Calculated properties

Compound & Symmetry & System & Theory & Remark & Result & measured \\
\hline
Sn$_{2}$MoO$_{6}$ & P4$_{2}$/mnm & - & HSE06 hybrid DFT & - & magnetization M 0.00 Bohr magnetons per atom & - \\
Mn(BF4)F & C2/c & (110) surface & r²SCAN+U & - & E$_{vac}$ − E$_{VBM}$ 8.08 eV & - \\
Hf$_{2}$Te & C2/m & - & r2SCAN meta-GGA & - & shear modulus G 42 GPa; Young's modulus E 109 GPa & - \\
GaTiTaO6 & P42nm & - & r²SCAN with independent particles and HSE06's gap & - & constringence 24.3; variation of the optical absorption onset with polarisation 0.12 eV; ε$_{∞}$ (IPA) 4.89; theoretical maximum solar cell efficiency for a film 500 nm thick 0.0 %; absorption coefficient at 589 nm 0.00 per μm & - \\
Mg2ZnS3 & Cc & - & derived from AMSET without the carriers' screening of phonons (r²SCAN's bands fitted to HSE06's, with spin-orbit coupling), and from the phonons' Boltzmann equation (r²SCAN+rVV10) & - & dimensionless figure of merit at 600 K, optimised over electron concentration, with the phonon thermal conductivity scaled from 300 K 0.029 & - \\
MgSO4 & Cmcm & - & r²SCAN+rVV10 & - & ΔE$_{f}$ -2.18 eV/atom & formation enthalpy -1284.9 kJ/mol (298 K) \\
tetragonal Pr$_2$PbS$_4$ & I$\bar{4}$2d, #122 & (100) slab & r²SCAN+rVV10 & 4f levels left out & E$_{vac}$ − E$_{VBM}$ 5.07 eV & - \\
ZrTaB4 & P6/mmm & - & r²SCAN, for the best-conducting or the mean polarisation & above a zero of ε1 at 2.72 eV that is too damped to count & energy of the first plasmon for the polarisation of highest conductivity or averaged over polarisations 22.24 eV & - \\
Mg$_{3}$Pd$_{4}$Au & Pmmm & - & r²SCAN, with independent particles & - & film extinction coefficient at 193 nm 1.36; film n at 193 nm 1.17; film thickness required to reach an optical density of 3 at 193 nm 82 nm & - \\
NiGeTeO$_{6}$ & P312 & - & r²SCAN+U & - & bulk modulus B$_{0}$ 160 GPa & - \\
C15 ScIr$_{2}$ & Fd$\bar{3}$m & - & r2SCAN meta-GGA & - & ρ × λ 20.0 10⁻¹⁶ Ω m²; ρ × λ (best axis) 20.0 10⁻¹⁶ Ω m²; product of bulk resistivity and mean free path along the least favourable axis 20.0 10⁻¹⁶ Ω m²; degree of current spin polarization (negative when minority-spin dominated) 0.00 % & - \\
Mg$_{2}$Ge$_{2}$As$_{3}$P & C2 & - & r²SCAN+rVV10 & - & mean atomic volume 23.8 Å^3/atom & - \\